Computed values

| Formula | Space group | Functional | Result |
|---|---|---|---|
| Y3TlZnAs2P2 | Cmm2 | PET-OMat-S (machine-learned potential) | bulk modulus 37 GPa |
| hexagonal TaNb<sub>2</sub>V<sub>3</sub>N<sub>6</sub> | P-6, no. 174 | PBEsol | density of states within about 0.4 eV of the Fermi level 0.251 states/eV per atom; energy of mixing from TaVN2 and NbVN2 in the P-6 structure 3.584 meV/atom |